Computed values

tetragonal ordered Ta0.5Nb0.5W2Mo (space group P-4m2)
functional: DFT (r2SCAN)
Nb–Mo nearest-neighbor distance: 2.76 Å
Nb–W nearest-neighbor distance: 2.76 Å
Ta–Mo nearest-neighbor distance: 2.76 Å
W–Mo nearest-neighbor distance: 2.76 Å
first-neighbor distance r(W–W): 2.76 Å

tetragonal BaYB12 (space group P4/mmm)
functional: DFT (r2SCAN)
average Ba Bader charge: 1.38 e
average Y Bader charge: 1.97 e
average B Bader charge: -0.28 e

orthorhombic PdAu14Sb (space group Amm2), 121Sb Mössbauer parameters
functional: DFT (r2SCAN)
isomeric shift of Sb referred to InSb: -2.14 mm/s
quadrupolar coupling constant at the Sb nucleus: 4.24 mm/s
EFG V_zz (Sb): -9.67 ×10²¹ V/m²
electric field gradient asymmetry η at the antimony nucleus: 0.45

monoclinic KPb2UBr8 (space group P2/m)
functional: r²SCAN+U
V/N: 38.3 A^3/atom

monoclinic LiInTeS (space group Cc)
functional: r²SCAN+rVV10
average Li Bader charge: 0.88 e
average In Bader charge: 1.09 e
average Te Bader charge: -0.83 e
average S Bader charge: -1.15 e

hexagonal TaNiIr (space group P6_3/mmc)
functional: DFT (r2SCAN)
V/N: 13.9 A^3/atom

FeNi2 (space group I4/mmm)
functional: DFT (r2SCAN)
log-log slope of magnetic moment versus volume: 0.48
bulk modulus: 205 GPa

tetragonal CaNi2Ge2 (space group I4/mmm)
functional: DFT (r2SCAN)
Ni–Ge nearest-neighbor distance: 2.34 Å
Ca–Ge nearest-neighbor distance: 3.15 Å

tetragonal CrGeVO6 (space group P4_2nm)
functional: r²SCAN+U
EFG V_zz (Cr): 0.29 ×10²¹ V/m²
electric field gradient asymmetry η at the chromium nucleus: 0.06
Cr quadrupolar coupling constant C_Q (absolute value): 1.04 MHz
highest Cr NQR frequency: 0.520 MHz
EFG V_zz (Ge): 5.17 ×10²¹ V/m²
electric field gradient asymmetry η at the germanium nucleus: 0.41

triclinic C24H16Cl4I2N4O4Ru2 (space group P-1)
functional: r²SCAN+rVV10
number of electrons in occupied 2p states per N atom: 3.4
occupied N 2p band centre relative to the VBM: -5.18 eV
number of electrons in occupied 1s states per H atom: 0.7
occupied H 1s band centre relative to the VBM: -6.22 eV
number of electrons in occupied 4d states per Ru atom: 6.8
occupied Ru 4d band centre relative to the VBM: -2.54 eV

orthorhombic YbPdIn4 (space group Cmcm)
functional: DFT (r2SCAN)
average Yb Bader charge: 1.37 e
average Pd Bader charge: -1.05 e
average In Bader charge: -0.08 e

MgPd4Ga3 (space group R-3m)
functional: DFT (r2SCAN)
modulus of rigidity (G): 40.5 GPa
modulus of elasticity in tension: 111 GPa
lateral contraction ratio ν: 0.37
ρ_calc: 9.28 g cm⁻³
bulk modulus: 140 GPa
elastic anisotropy index Aᵁ: 0.95